Computed values

When the recoil ejection of MoBr from the surface of Br-modified Mo(110) (7.2 Br nm⁻² added to the bare surface) (kick along the outward normal to the group MoBr as a whole with ligands that it shared with its neighbours, which has 10 Mo-Mo, 1 Mo-Br and 2 Br-Mo bonds to the surface and whose Mo lies 2.07 Å below the highest atom, 0.84 nm² cell at 0 K) is calculated with r²SCAN molecular dynamics (remark: not checked against measurements), the estimated final outward KE of escaped MoBr following a recoil of 11.04 eV is 0.00 eV and the estimated final outward KE of escaped MoBr following a recoil of 11.65 eV is 0.26 eV.